monoclinic HfO₂ (#14), O-site As (AsO), O sublattice position coordinated by 4 Hf atoms, mean separation 2.20 Å, total spin magnetization 0 μB (charge state +3), 1 μB (charge state +2), metastable state of the +2 defect
functional: DFT-r2SCAN
remark: it has rearranged away from the named sites; one charge is never the lowest (negative U); such values missed their lab check
reorganisation energy λ for q = +3, starting at the q = +2 equilibrium geometry: 1.83 eV
Huang–Rhys S of the final charge state +3 after a vertical transition at the geometry of charge state +2: 46
accepting-mode phonon energy ħΩ for charge state +3, along the +3/+2 configuration coordinate: 36 meV
accepting-mode phonon energy ħΩ for charge state +2, along the +3/+2 configuration coordinate: 24 meV